Computed values

crystal, symmetry, system, method, remark, result, measured
CdInGaSe2Te2, C2, -, HSE, -, computed largest eigenvalue gap in the neighborhood of the Fermi level 1.765 eV; computed energy separation between the highest filled and lowest empty states 1.765 eV, -
2H-YCuO2, "P6_3/mmc, #194", "antimony substitutional on copper, site fraction 1/8", DFT-LDA, "doubtful: the moment doesn't fit the electron count, so bands are partly filled on this k-mesh", computed largest eigenvalue gap in the neighborhood of the Fermi level 1.133 eV; computed energy separation between the highest filled and lowest empty states 0.000 eV, undoped YCuO2 (phase not stated): optical gap 3.5 eV
RhCo(11-20) slab, "P-3m1, #164", t_film = 7.8 Å, HSE, -, D(E) averaged from about 0.2 eV below to about 0.2 eV above EF 0.402 states/eV per atom; spin polarisation in the vicinity of the Fermi level -46.34 %; largest atomic spin magnetic moment 2.305 μB, -
ordered SrMgSi0.5Ge0.5, "P4mm, #99", "neutral interstitial nitrogen, cell size N_atoms = 24", r2SCAN+D3(BJ)-ATM, -, D(E) averaged from about 0.4 eV below to about 0.4 eV above EF 0.243 states/eV per atom, -
ZnGeO3, "Pnma, #62", "gallium substitutional on germanium, site fraction 1/8", r2SCAN+D3(BJ)-ATM, -, total spin moment ms of the cell 0.960 μB; largest atomic spin magnetic moment 0.059 μB, -
InBiS, -, "I substituting for S in a sheet, 1 in 12", PBEsol+D3(BJ), -, workfunction 3.52 eV, -
Ga2Al6N6AsP, "Cm, #8", -, GGA-PBEsol, -, atomic volume 12.9 Å^3/atom, -
ordered Sb2S0.5Te2.5, -, "phosphorus substitutional on tellurium (site 3 of 3) in a sheet, site fraction 1/10", HSE, doubtful, total spin moment ms of the cell 0.500 μB; largest atomic spin magnetic moment 0.137 μB, -